Calculated properties

gaseous CF2I2 (name: difluorodiiodomethane) was studied in G0W0@ωB97X-D3(BJ)//ωB97X-D3(BJ) (remark: not checked against measurements), where its binding energy of occupied level 11, counted from the highest, with levels of like energy grouped equals 21.6 eV, its binding energy of occupied level 12, counted from the highest, with levels of like energy grouped equals 22.4 eV, its binding energy of occupied level 13, counted from the highest, with levels of like energy grouped equals 24.3 eV, its binding energy of occupied level 14, counted from the highest, with levels of like energy grouped equals 38.3 eV and its binding energy of occupied level 15, counted from the highest, with levels of like energy grouped equals 40.1 eV. gaseous GeCl(OEt) (name: chloro(ethoxo)germanium) was studied in G0W0@ωB97X-D3(BJ)//ωB97X-D3(BJ) (remark: not checked against measurements), where its binding energy of occupied level 11, counted from the highest, with levels of like energy grouped equals 20.8 eV, its binding energy of occupied level 12, counted from the highest, with levels of like energy grouped equals 24.3 eV, its binding energy of occupied level 13, counted from the highest, with levels of like energy grouped equals 24.4 eV and its binding energy of occupied level 14, counted from the highest, with levels of like energy grouped equals 30.8 eV.